Calculated properties

transition-state theory on r2SCAN+rVV10 predicts that MoCl5 adsorbed on a full inhibitor layer of C6H6 (bound by C6H6 → C6H5* + ½ H2; 2.6 per nm²) on bare Mo(110) (1.54 nm² cell, gas at 10 Pa) (remark: not checked against measurements; the adsorbed precursor is ionized, so this holds only at about one per cell; with estimated vibrations) has a log10 of the equilibrium fractional coverage by the intact molecule, ignoring reactions (400 °C) of -0.1.

r2SCAN-D4/SMD//B3LYP-D4 gives Ga-O bond breaking by H<sub>3</sub>PO<sub>4</sub>(aq) in Ga<sub>2</sub>O<sub>3</sub> modeled as a Ga(OH)F(H<sub>2</sub>O)-OGa(OH)<sub>2</sub>(H<sub>2</sub>O) cluster (explicit solvation by 3 further H2O, 1 mol dm⁻³ etchant, mechanism in which the metal first coordinates the new ligand) (remark: this method missed its lab check; the change with temperature is unreliable; the metal has fewer neighbors than in many solids, so may react far more easily than its film; the metal may hold too few waters; ωB97M-V's barriers on metals are below measured ones; forms with a further bridge, which can be much lower, were left out) a log10 of the Eyring rate per bond in s⁻¹ (80 °C, 1 mol/L of etchant) of 5.9 and a log10 of the Eyring rate per bond in s⁻¹ (160 °C, 1 mol/L of etchant) of 7.2.

scalar-relativistic MP2 gives an isolated pair of neutral Na and Sc atoms (lowest electronic state found, classical scattering by the repulsive part of the potential, by centre-of-mass energy) (remark: not checked against measurements) a momentum-transfer cross section (at 100 eV) of 2.92 Å², a momentum-transfer cross section (at 300 eV) of 1.49 Å², a momentum-transfer cross section (at 1000 eV) of 0.689 Å² and a momentum-transfer cross section (at 3000 eV) of 0.292 Å².

r2SCAN+rVV10 gives Pca2₁ ZrO<sub>2</sub> with 6.25% Ce on the cation sites ((001) film, in-plane biaxial strain +3%, a single quasi-random Zr<sub>30</sub>Ce<sub>2</sub>O<sub>64</sub> configuration) (remark: not checked against measurements) a lattice constant a of 5.447 Å, a lattice constant b of 5.240 Å and a lattice constant c of 5.026 Å.

r2SCAN+rVV10//rev-vdW-DF2 gives the reaction Al(CH3CH(CH2)CH3)3Br* + ScBr2* → Al(CH3CH(CH2)CH3)2Br* + Sc(CH3CH(CH2)CH3)Br2* on Al/Sc-terminated Al3Sc(111) (remark: the same calculation in rev-vdW-DF2 missed its lab check; the saddle is only one stage's, and another may be higher; DFT didn't follow the whole path) an activation barrier from the separately adsorbed reactants of 0.65 eV.

r2SCAN+rVV10 predicts that the reaction SiMe3Cl → SiMe3* + Cl* (SiMe3Cl = chlorotrimethylsilane) on amorphous Al<sub>2</sub>O<sub>3</sub> film surface with an areal OH density of 7.2/nm² (lateral cell area: 1.11 nm²) (remark: this method missed its lab check on barriers; one patch of a glass that a learned potential made; the slab has a lower form) has an activation barrier (from the adsorbed state) of 1.06 eV and a transition-state energy (relative to the separated reactants) of 0.36 eV.

r2SCAN gives amorphous Pd<sub>78</sub>Cu<sub>6</sub>Si<sub>16</sub> with one Pd atom replaced by Au (mean across local environments, one per site) (remark: not checked against measurements; a learned potential made the glass; some hops end in hardly any well; sites were chosen for an easy hop of the host's atom) a barrier to hop into a neighbouring Pd vacancy of 0.25 eV.

rev-vdW-DF2 on r2SCAN+rVV10 geometries gives single Sb adatom on a free-standing pristine 1H-MoS<sub>2</sub> monolayer (remark: the same calculation in r2SCAN+rVV10 missed its lab check) a binding energy (at its deepest site, against the free atom, positive if bound) of 0.49 eV and an energy relative to the free atom (at the transition state for passing through) of 5.58 eV.

rev-vdW-DF2//r2SCAN+rVV10 gives the reaction SiH3(g) + Cl* → SiH3Cl(g) (abstraction by a radical) at a surface Si atom that is rebonded to a step on Cl-terminated Si(001)-(2×1) stepped surface whose SB step edges are rebonded (4.73 nm² slab cell) (remark: r2SCAN+rVV10 missed its lab check on barriers; a barrierless path may exist) a transition-state energy (relative to the separated reactants) of -0.69 eV, a reverse barrier (from the adsorbed products) of 0.17 eV and an overall barrier (largest rise from any state to a later one, desorption included) of 0.37 eV.

B2GP-PLYP-D3(BJ)//ωB97X-D3(BJ) predicts that gaseous Rh(EtCp)2 (name: bis(ethylcyclopentadienyl)rhodium) (remark: not checked against measurements) has a vertical ionization energy of 4.44 eV and an adiabatic ionization energy of 4.24 eV.

RPBE ΔSCF on r2SCAN+rVV10 geometries predicts that a Cl atom (bonded to 3 Ta of the surface; Cl-surface Ta 2.52 to 2.72 Å) of reacted AlCl3 (split into Al (on Ta) and 3 × Cl (on Ta)) on adsorbate-free Ta(110) (surface concentration Γ = 0.81 nm⁻²) (remark: its lab check passed, but had no case like this; other products may be lower) has a core-level Cl 2p3/2 binding energy (from the Fermi level, calibrated to one measured line) of 199.91 eV.

HSE06 (relaxed in HSE06) predicts that amorphous indium gallium oxide (1:1 In:Ga) with one O replaced by N (at an O site originally bonded to Ga at 1.82 Å, In at 2.03 Å, Ga at 2.11 Å) (remark: a learned potential made the glass; not checked against measurements, and a related check on crystals missed; one site in one model; includes a lasting rearrangement of the glass) has a transition level below conduction band (+1/0) of 0.51 eV, a transition level below conduction band (0/-1) of 1.02 eV, a transition level above valence band (+1/-1) of 2.06 eV, a transition level above valence band (+1/0) of 2.32 eV and a transition level above valence band (0/-1) of 1.80 eV.

scalar-relativistic LDA gives the Zn–Pt pair (neutral atoms, isolated) (state: lowest found, energy reference: free atoms) (remark: not checked against measurements) an interaction energy (0.35 Å apart) of 8126.5 eV, an interaction energy (0.4 Å apart) of 5527.0 eV, an interaction energy (0.45 Å apart) of 3890.9 eV, an interaction energy (0.5 Å apart) of 2795.5 eV, an interaction energy (0.6 Å apart) of 1465.7 eV and an interaction energy (0.7 Å apart) of 800.9 eV.

HSE06 + transition-state theory with a kT/h prefactor gives a missing oxygen atom near the interface of o-Hf<sub>0.5</sub>Zr<sub>0.5</sub>O<sub>2</sub>(100) on a-SiO<sub>2</sub> (0.3 Å into the orthorhombic Hf0.5Zr0.5O2 from interface 1, total charge 0, reaction: the O vacancy + H2 → 2 H on its cations) (remark: one path at one site in one model; the bonds that change differ from those named; not checked against measurements) a log10 of the zero-point-corrected reverse rate per second (at 125 °C) of -7.6 and a log10 of the zero-point-corrected reverse rate per second (at 400 °C) of 1.0.

RPBE-D3//r2SCAN+rVV10 gives Mn<sub>2</sub>(CO)<sub>10</sub>/α-cristobalite SiO<sub>2</sub>(101), single-silanol density 4.9 nm⁻² (associative (non-dissociative) adsorption at 0.61 nm⁻²) (remark: the same calculation in r2SCAN+rVV10 missed its lab check) an adsorption energy (negative if bound) of -0.58 eV.

r2SCAN+rVV10 on rev-vdW-DF2 geometries predicts that an ordered monolayer of the thiol C11H24OS (R-SH → RS* + ½ H2, R = 11-hydroxyundecyl) on bare TiN(100) (4.48 molecules per nm², 2 per cell) (remark: this kind of calculation missed its lab check; such changes were mostly too negative) has a change in work function on coating of 1.08 eV.